Computed values

Q: What does rVV10 give for C11H12FIN4O3 (space group P1, triclinic) (at a pressure of 0.5 GPa) (remark: without LO-TO splitting)?
A: The top optical phonon is 3541 cm-1.

Task: estimate the DFT-PBEsol result for La2Pd2AlInGa4 (space group Pmm2, orthorhombic) (remark: without LO-TO splitting).
Answer: top optical phonon 303 cm-1

Task: estimate the SevenNet-l3i5 (machine-learned potential) result for NiAu2In3 (space group P3m1, trigonal) (remark: without LO-TO splitting).
Answer: top optical phonon 196 cm-1

Q: What does PET-OMat-S (machine-learned potential) give for CScMo (space group P3m1, trigonal) (remark: without LO-TO splitting)?
A: The top optical phonon is 580 cm-1.

Q: What does DFT-PBEsol give for TiPdSi (space group P63mc, hexagonal) (remark: without LO-TO splitting)?
A: The top optical phonon is 345 cm-1.

Task: estimate the SevenNet-0 (machine-learned potential) result for Ru3Ag2Cu2 (space group I4mm, tetragonal) (remark: without LO-TO splitting).
Answer: top optical phonon 294 cm-1

Task: estimate the SevenNet-0 (machine-learned potential) result for ScInSe2 (space group R-3m, rhombohedral) (remark: without LO-TO splitting).
Answer: top optical phonon 209 cm-1

Q: What does PET-OMAD-S (machine-learned potential) give for Cu2HgSiS2TeSe (space group P1) (remark: without LO-TO splitting)?
A: The top optical phonon is 469 cm-1.

Task: estimate the MACE-MPA-0 (machine-learned potential) result for DyLi2Pb (space group Fm-3m, cubic) (remark: without LO-TO splitting).
Answer: top optical phonon 365 cm-1

Task: estimate the hybrid DFT (HSE06) result for HfPdRuGa (space group F-43m, cubic) (remark: without LO-TO splitting).
Answer: top optical phonon 168 cm-1

Q: What does SevenNet-l3i5 (machine-learned potential) give for Sr2Rh4CuSb3 (space group P-4m2, tetragonal) (remark: without LO-TO splitting)?
A: The top optical phonon is 202 cm-1.

Task: estimate the r2SCAN+rVV10 result for Ga2SeTe2 (space group R-3m) (remark: doubtful: it relaxed to a cell whose proportions differ from the given one's by over 8%; without LO-TO splitting).
Answer: top optical phonon 175 cm-1

Task: estimate the SevenNet-l3i5 (machine-learned potential) result for Zr2TiCrN4 (space group Imma, orthorhombic) (remark: without LO-TO splitting).
Answer: top optical phonon 533 cm-1

Task: estimate the DFT-PBEsol result for Ta6C (space group P-31m, trigonal) (remark: without LO-TO splitting).
Answer: top optical phonon 722 cm-1

Q: What does PET-MAD-S 1.6 (machine-learned potential) give for Hf4AlC2Se (space group P-6m2) (remark: without LO-TO splitting)?
A: The top optical phonon is 584 cm-1.

Task: estimate the PET-OMAD-S (machine-learned potential) result for Ge7C3 (space group Cm, monoclinic) (remark: without LO-TO splitting).
Answer: top optical phonon 869 cm-1